DFT results

Task: estimate the PET-MAD-S 1.6 (machine-learned potential) result for ordered Mg₀.₅Zn₀.₅S₀.₅Se₀.₅ (space group P3m1, no. 156).
Answer: formation enthalpy -1.27 eV per atom

Q: What does GGA-PBE give for SrCaVO₄ (space group I4mm, no. 107) (remark: doubtful: it includes the strain energy of another functional's geometry)?
A: The formation enthalpy is -2.73 eV per atom.

Task: estimate the r2SCAN+rVV10 result for CoPd2NiGe4 (space group Pm) (remark: doubtful: it includes the strain energy of another functional's geometry).
Answer: formation enthalpy -0.31 eV per atom

Task: estimate the GGA-PBEsol result for Bi₄AsO₄I (space group C2/m, no. 12).
Answer: formation enthalpy -0.91 eV per atom

In the lab, SiO2 (P41212) shows a formation enthalpy of -906 kJ/mol (α-cristobalite, 298 K).
Q: What does DFT-LDA give for cristobalite silicon dioxide (space group P4₁2₁2, no. 92)?
A: The formation enthalpy is -3.16 eV per atom.

Task: estimate the GGA-PBE result for BaPbFeBiO₆ (space group F4̄3m, no. 216).
Answer: formation enthalpy -1.43 eV per atom

Task: estimate the MACE-MPA-0 (machine-learned potential) result for ordered Ge₀.₅Sn₀.₅S₀.₅Te₀.₂₅Se₀.₂₅ (space group Pmm2, no. 25).
Answer: formation enthalpy -0.25 eV per atom

Task: estimate the DFT-LDA result for Li₃W₄O₁₂ (space group Im3̄m, no. 229) (remark: doubtful: it includes the strain energy of another functional's geometry).
Answer: formation enthalpy -2.52 eV per atom

Q: What does GGA-PBEsol give for Sr₂NbTiO₆ (space group P4/mmm, no. 123)?
A: The formation enthalpy is -3.14 eV per atom.

Task: estimate the GGA-PBE result for Ca2NF (space group P-3m1).
Answer: formation enthalpy -1.94 eV per atom

Task: estimate the GGA-PBE result for Li₈Ca₃Co₄ (space group Fm3̄m, no. 225).
Answer: formation enthalpy 0.30 eV per atom

Task: estimate the MACE-MPA-0 (machine-learned potential) result for Ba₂HgGeO₅ (space group Pmm2, no. 25).
Answer: formation enthalpy -1.82 eV per atom

Task: estimate the PET-OMAD-S (machine-learned potential) result for ordered Sc₀.₂₅Ga₀.₅Al₀.₂₅N (space group Pm, no. 6).
Answer: formation enthalpy -1.07 eV per atom

Q: What does r²SCAN give for Li2PTaO6 (space group R3) (remark: doubtful: it includes the strain energy of another functional's geometry)?
A: The formation enthalpy is -2.53 eV per atom.

Task: estimate the BLYP result for In₅AlSb₆ (space group Cm, no. 8).
Answer: formation enthalpy -0.25 eV per atom

Q: What does revPBE give for Sr₂HfLaO₆ (space group Fm3̄m, no. 225) (remark: doubtful: it includes the strain energy of another functional's geometry)?
A: The formation enthalpy is -2.79 eV per atom.